Compound, Space group, System, Functional, Remark, Result
monoclinic Al₂ZnNi₂Fe, Pm, [001] axis strained uniaxially by +1%, DFT-PBE, -, first-shell Al bond distance (max.) 2.972 Å; ⟨ε⊥⟩ -0.294 %
monoclinic Ga₂Al₆P₇N, Cm, +1.5% [001]/[010] shear strain, DFT-PBE, doubtful: the result may have an error that comes from the set-up or the analysis, first-shell Al bond distance (max.) 2.365 Å
Ga3AlO6, Cm, -2.4% uniaxial strain along [010], DFT-PBE, -, first-shell Al bond distance (max.) 1.825 Å; ⟨ε⊥⟩ 0.669 %
orthorhombic AlGa₂As₃, Imm2, under biaxial strain of -1.6% in the (001) plane, DFT-PBEsol, -, first-shell Al bond distance (max.) 2.447 Å; strain along the (001) plane normal 1.514 %
monoclinic ordered Ga₀.₅Al₀.₅, C2/m, under biaxial strain of +3% in the (001) plane, DFT-r2SCAN, -, first-shell Al bond distance (max.) 3.036 Å; strain along the (001) plane normal -2.556 %
orthorhombic ordered In₀.₅Ga₀.₂₅Al₀.₂₅Sb, Pmm2, [010] axis strained uniaxially by -3%, DFT-r2SCAN, -, first-shell Al bond distance (max.) 2.690 Å; ⟨ε⊥⟩ 0.750 %
orthorhombic BiIn₂Al₂As₂Sb, Pmm2, [010] axis strained uniaxially by -2%, DFT-PBE, -, first-shell Al bond distance (max.) 2.740 Å; ⟨ε⊥⟩ 0.591 %
monoclinic ordered In₀.₅Al₀.₅N, Cm, [010] axis strained uniaxially by -1.5%, DFT-PBEsol, -, first-shell Al bond distance (max.) 1.960 Å; ⟨ε⊥⟩ 0.412 %
Al2Cu, C2/m, -1% biaxial strain in the (001) plane, DFT-r2SCAN, -, first-shell Al bond distance (max.) 2.819 Å; strain along the (001) plane normal 1.200 %
InGa2AlO6, Cm, -3% uniaxial strain along [100], DFT-PBE, -, first-shell Al bond distance (max.) 2.098 Å; ⟨ε⊥⟩ 0.865 %
orthorhombic Al₄CuRh, Cmmm, -, DFT-r2SCAN, -, first-shell Al bond distance (max.) 3.002 Å
orthorhombic Al₂InAs₃, C222, [010] axis strained uniaxially by -1.6%, DFT-PBEsol, -, first-shell Al bond distance (max.) 2.480 Å; ⟨ε⊥⟩ 0.563 %
monoclinic ordered In₀.₂₅Ga₀.₂₅Al₀.₅N, Cm, under biaxial strain of -0.8% in the (001) plane, DFT-PBE, -, first-shell Al bond distance (max.) 1.971 Å; strain along the (001) plane normal 0.608 %
monoclinic ordered In₀.₃₇₅Ga₀.₂₅Al₀.₃₇₅P, Cm, under biaxial strain of -1.5% in the (001) plane, DFT-r2SCAN, -, first-shell Al bond distance (max.) 2.418 Å; strain along the (001) plane normal 0.925 %
orthorhombic ordered TaGa₀.₅Al₀.₅, Pmmm, -, DFT-PBEsol, -, first-shell Al bond distance (max.) 2.862 Å
monoclinic Al₅BN₃P₃, Cm, under an applied pressure of 12 GPa, DFT-PBEsol, -, first-shell Al bond distance (max.) 2.395 Å; ΔV/V -13.52 %
monoclinic AlMn₂Sb, P2₁, [001] axis strained uniaxially by -1%, DFT-PBE, -, first-shell Al bond distance (max.) 3.148 Å; ⟨ε⊥⟩ 0.270 %
monoclinic aluminum niobate, -, under biaxial strain of -3% in the (001) plane, DFT-PBE, -, first-shell Al bond distance (max.) 2.055 Å; strain along the (001) plane normal 2.220 %
Co2Ni5Al7, P2/m, +2.4% biaxial strain in the (010) plane, DFT (LDA), -, first-shell Al bond distance (max.) 2.958 Å; strain along the (010) plane normal -2.390 %
orthorhombic Al₂NiCo, Cmcm, under biaxial strain of +1% in the (001) plane, DFT-PBE, -, first-shell Al bond distance (max.) 2.906 Å; strain along the (001) plane normal -0.610 %
monoclinic ordered In₀.₂₅Ga₀.₅Al₀.₂₅P, Pm, under biaxial strain of +1% in the (010) plane, DFT-PBE, -, first-shell Al bond distance (max.) 2.452 Å; strain along the (010) plane normal -0.546 %
MoAlB MAB phase, Cmcm, at 15 GPa, DFT-r2SCAN, -, first-shell Al bond distance (max.) 2.263 Å; ΔV/V -5.718 %
monoclinic ordered Ga₀.₅Al₀.₅As, Cm, [100] axis strained uniaxially by +1.6%, DFT-PBEsol, -, first-shell Al bond distance (max.) 2.480 Å; ⟨ε⊥⟩ -0.341 %
orthorhombic Al₃YN₄, Cmmm, -, DFT-PBE, -, first-shell Al bond distance (max.) 2.179 Å
monoclinic BiAlCo₂, P2₁, [010] axis strained uniaxially by +0.5%, DFT-PBE, -, first-shell Al bond distance (max.) 2.786 Å; ⟨ε⊥⟩ -0.181 %
AlB3N4, Imm2, at 1.5 GPa, PBE+D3(BJ), -, first-shell Al bond distance (max.) 1.696 Å; ΔV/V -3.952 %
orthorhombic Al₅Nb₃, Pmmm, under biaxial strain of +1.5% in the (001) plane, DFT-PBEsol, -, first-shell Al bond distance (max.) 3.006 Å; strain along the (001) plane normal -1.554 %
AgAuCu3Al5, Cm, -2% biaxial strain in the (100) plane, DFT-PBE, -, first-shell Al bond distance (max.) 3.181 Å; strain along the (100) plane normal 1.528 %